According to DFT (PBE), Sb substituting for As (next to 6 Zr) in HfZrAs2 [P-6m2] (1 in 16) has a lattice parameter along the a axis of 3.834 angstrom, a c-axis lattice parameter of 12.90 angstrom, a doped-site bond distance d_avg, averaged over the 6 nearest neighbours of 2.921 angstrom and a per-atom volume change ΔV/V0 of 1.165 %.